| compound | symmetry | theory | remark | calculated band gap E$_g$ [eV] | expt. |
|---|---|---|---|---|---|
| AlO$_4$P | P4$_2$/m | DD-RSH-CAM | - | 8.75 | AlO4P (phase not stated): optical gap = 8.1 eV |
| CdLi$_2$SiTe$_4$ | I$\bar{4}$2m | G0W0 with spin-orbit coupling | - | 2.39 | - |
| Na21CaZr12O35(NO2) | Cm | GW (G₀W₀@r2SCAN) | - | 5.53 | - |
| Co$_5$La$_4$Ru | P$\bar{1}$ | r2SCAN | - | 0.00 | - |
| CN$_2$OZn$_2$ | P$\bar{4}$m2 | r2SCAN+rVV10 | - | 0.66 | - |
| Cr$_6$Ru | R$\bar{3}$m | r2SCAN | - | 0.00 | - |
| BaBi$_2$O$_5$ | Cmcm | r2SCAN | - | 0.00 | - |
| AgCdITe | P3m1 | QSGW | - | 2.62 | - |
| LiO$_6$OsSr$_3$ | R$\bar{3}$c | r2SCANh | - | 2.51 | - |
| BiZn2Mn2GaTe4 | Imm2 | HSE06 | - | 1.55 | - |
| CuSi$_3$ | Imma | r2SCAN | - | 0.00 | - |
| BaPtTe$_3$Zn | Pmc2$_1$ | r2SCAN | - | 0.46 | - |
| Ni$_2$O$_5$Ti | P1 | r2SCAN+U | - | 0.00 | - |
| BeO$_4$W | I4$_1$/amd | HSE06 | - | 3.61 | - |
| B$_2$H$_8$Hg$_3$Te$_2$ | P1 | HSE06 with spin-orbit coupling | - | 3.11 | - |
| NdSb$_3$TeTh$_2$ | Cc | r2SCAN+rVV10 | 4f levels left out | 0.20 | - |
| CCa$_3$Se | P$\bar{3}$m1 | r2SCAN | - | 0.00 | - |
| TcTe2O6 | I4cm | HSE06 | - | 2.23 | - |
| Fe$_2$MoO$_6$ | P$\bar{4}$2$_1$m | r2SCAN+U | - | 1.83 | - |
| FNbO | P$\bar{1}$ | r2SCAN | - | 0.28 | - |
| O$_7$Ta$_2$Ti | Pnna | r2SCAN+rVV10 | - | 2.96 | - |
| As$_2$BaCaPt | Pmmn | r2SCAN | - | 0.00 | - |
| Ge2Te3 | R-3m | rev-vdW-DF2 | - | 0.00 | - |
| Pb2TiO6 | P2/c | r2SCAN+rVV10 | - | 1.25 | - |
| Ga$_2$Pt | P4/n | r2SCAN | - | 0.00 | Ga2Pt (CaF2 type, Fm-3m): band gap = 0 eV (a metal, no gap) |
| BaCu$_2$O$_4$ | Cmmm | SCAN | - | 1.07 | - |
| Th3Os2Ga2 | Immm | HSE06 | - | 0.00 | - |
| InN$_5$Zr$_3$ | C2/m | r2SCAN | - | 1.23 | - |
| Co3NiAlSi3 | P21 | r2SCAN | - | 0.00 | - |
| AsNbNi | Pnma | PBEsol | - | 0.00 | - |
| Y2O3 | Fddd | DD-r2SCANH with spin-orbit coupling | - | 6.79 | Y2O3 (Ia-3): band gap = 5.7 eV |
| NiCO$_3$·5H$_2$O | P$\bar{1}$ | HSE06 | - | 5.52 | - |